Si9O2N6 (space group P21) | hybrid DFT (HSE06) | calculated least direct gap 2.88 eV
HgZnSi2As4 (space group I-4), neutral Zn vacancy, Zn-rich | DFT (r2SCAN) | formation energy 2.28 eV
TaS2Cl2 (space group P-1) | DFT (r2SCAN) | density 4.51 g/cm³ | energy above competing phases 31 meV/atom | cohesive energy 4.48 eV/atom
SnRa3Si3Se (space group C2/m), (20-1)-oriented surface | r2SCAN+rVV10 | surface energy 0.63 J/m2
CaSb (space group P-62m) | DFT (r2SCAN) | net magnetic moment 0.00 μB/atom
InAs5O9 (space group P-3) | r2SCAN+rVV10 | net magnetic moment 0.00 μB/atom
RuSiAsP (space group Pnma) | G₀W₀@r2SCAN (with r2SCAN's spin-orbit coupling added) | calculated least direct gap by G0W0 with spin-orbit coupling 1.09 eV | calculated excess of the least direct gap over the band gap by G0W0 with spin-orbit coupling 0.12 eV
Rb2VP2O8 (space group P-1) | r2SCAN+U (remark: the magnetic order is undecided) | largest atomic moment 0.83 μB | magnetisation 0.06 T | lead of parallel spins over the best other order 0.0 meV per magnetic atom
Y2Si2O7 (space group Pnma) | r2SCAN+U, at the ground state's structure | estimated depth of Ce³⁺'s 5d level below the conduction band 0.94 eV
Bi3InZn2Cs3 (space group Pmmn) | r2SCAN+rVV10 | shear modulus 8 GPa | Young's modulus 21 GPa
Al3Ni2MgLi (space group I4mm) | DFT (r2SCAN) | volume 14.2 Å³/atom
Ni3La4O8 (space group I4/mmm) | r2SCAN+U | shear modulus 60 GPa | Young's modulus 159 GPa
NiGdO3 (space group Pnma) | r2SCAN+U | shear modulus 82 GPa | Young's modulus 215 GPa
Zn2AuCuRh2Ge (space group Imm2) | DFT (r2SCAN) | volume 13.8 Å³/atom
Ba4Ti11O26 (space group P1) | r2SCAN+rVV10 | net magnetic moment 0.00 μB/atom
CuY4Te4 (space group P-43m) | r2SCAN+rVV10 | net magnetic moment 0.00 μB/atom